First-principles data

Within harmonic transition-state theory on r2SCAN+rVV10//rev-vdW-DF2, the reaction Ru(tmm)(CO)3* → Ru(CH2C(CH)CH2)(CO)3* + H* on Ru(0001) precovered with 5.0 O per nm² (1.59 nm² cell, tmm: trimethylenemethane) (remark: the same calculation in rev-vdW-DF2 missed its lab check on clean surfaces' barriers; may be too fast, as any rise to the separated fragments isn't counted) is found to have a log10 of the forward rate constant in s⁻¹ (200 °C) of 9.9, a log10 of the forward rate constant in s⁻¹ (300 °C) of 10.5, a log10 of the forward rate constant in s⁻¹ (400 °C) of 10.9 and a log10 of the reaction probability per collision from the gas (300 °C, if the layer doesn't block it) of 0.0.
the surface reaction C5H5* → cyclo[CCHCHCHCH]* + H* over Mo(110) was studied in harmonic transition-state theory on RPBE//rev-vdW-DF2, where its log10 of the forward rate constant in s⁻¹ (200 °C) equals 5.9, its log10 of the forward rate constant in s⁻¹ (300 °C) equals 7.1, its log10 of the forward rate constant in s⁻¹ (400 °C) equals 8.0 and its log10 of the backward rate constant in s⁻¹ (300 °C, per site at unit coverages) equals 3.9.
the reaction Ir(cod)(Cp)* + O* → Ir(cyclo[CCH2CH2CHCHCH2CH2CH])(Cp)* + OH* on Ir(111) (cod: 1,5-cyclooctadiene) was studied in harmonic transition-state theory on r2SCAN+rVV10//rev-vdW-DF2 (remark: the same calculation in rev-vdW-DF2 missed its lab check on barriers; a lower path, on which other bonds change too, may exist), where its log10 of the forward rate constant in s⁻¹ (200 °C, per site at unit coverages) equals 6.3, its log10 of the forward rate constant in s⁻¹ (300 °C, per site at unit coverages) equals 7.5, its log10 of the forward rate constant in s⁻¹ (400 °C, per site at unit coverages) equals 8.4 and its log10 of the backward rate constant in s⁻¹ (300 °C, per site at unit coverages) equals -14.7.
CCCCC* dissociation into CCCC* and C* on Rh(111) was studied in harmonic transition-state theory on optB88-vdW//rev-vdW-DF2 (remark: the same calculation in rev-vdW-DF2 missed its lab check on barriers), where its log10 of the forward rate constant in s⁻¹ (200 °C) equals 0.4, its log10 of the forward rate constant in s⁻¹ (300 °C) equals 2.6, its log10 of the forward rate constant in s⁻¹ (400 °C) equals 4.1 and its log10 of the backward rate constant in s⁻¹ (300 °C, per site at unit coverages) equals 1.2.
Within harmonic transition-state theory on rev-vdW-DF2, the reaction AlCpCl2* → AlCl2* + (Cp)* on Al/Rh-terminated RhAl(110) (remark: this method missed its lab check on barriers) is found to have a log10 of the forward rate constant in s⁻¹ (200 °C) of 9.9, a log10 of the forward rate constant in s⁻¹ (300 °C) of 10.5, a log10 of the forward rate constant in s⁻¹ (400 °C) of 10.9, a log10 of the backward rate constant in s⁻¹ (300 °C, per site at unit coverages) of 9.7 and a log10 of the reaction probability per collision from the gas (300 °C) of 0.0.